Calculated properties

* In4Se3S (P3m1): PBE+D3(BJ) wavenumber of the lowest-lying optical phonon at the Brillouin zone centre (negative if imaginary) 15.90 cm⁻¹
* Co3Al (P-3m1), -3% uniaxial strain along [11-20], other dimensions held: MACE-MPA-0 (machine-learned potential) E_strain 9.935 meV atom⁻¹, uniaxial tensile stress (negative in compression) -9.432 GPa
* InB2P3 (R3), -1% equibiaxial strain in (11-20): MACE-MPA-0+D3(BJ) (machine-learned potential) E_strain 1.682 meV atom⁻¹, mean biaxial stress (tension positive) -1.741 GPa
* Li2CuMn3O8 (R-3m): r²SCAN largest single-site spin moment (m_max) 2.505 Bohr magnetons